{"compound": "bixbyite In2O3", "space_group": "Ia-3", "system": "In-site vacancy adjacent to substitutional Hf on the In site, charge -1, spin 1/2, on the In site with 6 O at a mean 2.18 Å and the In site with 6 O at a mean 2.19 Å, about C1 symmetry, nucleus: In with 6 O at 2.12 to 2.22 Å, 2.16 Å from the atom with the most spin", "method": "PBEsol on HSE06 geometries", "remark": "this charge is never the stable one; the isotropic part lacks core polarization", "¹¹⁵In isotropic hyperfine constant [MHz]": -126, "anisotropic ¹¹⁵In hyperfine interaction constant b (A∥ = a + 2b) [MHz]": -1.58}